Calculated properties

We ran r²SCAN on Dy₃GaO₆ (Cmc2₁, No. 36) and found that its mean atoms-in-molecules (AIM) basin volume for Dy is 13.3 Å3, its mean atoms-in-molecules (AIM) basin volume for Ga is 9.2 Å3 and its mean atoms-in-molecules (AIM) basin volume for O is 13.8 Å3.
We ran r²SCAN on SrNiPdSn₂ (I4̄m2, No. 119) and found that its mean atoms-in-molecules (AIM) basin volume for Sr is 19.9 Å3, its mean atoms-in-molecules (AIM) basin volume for Ni is 18.3 Å3, its mean atoms-in-molecules (AIM) basin volume for Pd is 23.2 Å3 and its mean atoms-in-molecules (AIM) basin volume for Sn is 26.4 Å3.
We ran r²SCAN on SrCa2PdN (P4/mmm) and found that its mean atoms-in-molecules (AIM) basin volume for Sr is 20.0 Å3, its mean atoms-in-molecules (AIM) basin volume for Ca is 15.4 Å3, its mean atoms-in-molecules (AIM) basin volume for Pd is 46.9 Å3 and its mean atoms-in-molecules (AIM) basin volume for N is 20.0 Å3.
We ran r²SCAN+rVV10 on C₇H₆CdN₄S₂ (P2₁/c, No. 14) and found that its mean atoms-in-molecules (AIM) basin volume for Cd is 15.4 Å3, its mean atoms-in-molecules (AIM) basin volume for C is 9.9 Å3, its mean atoms-in-molecules (AIM) basin volume for N is 16.8 Å3, its mean atoms-in-molecules (AIM) basin volume for H is 5.9 Å3 and its mean atoms-in-molecules (AIM) basin volume for S is 29.0 Å3.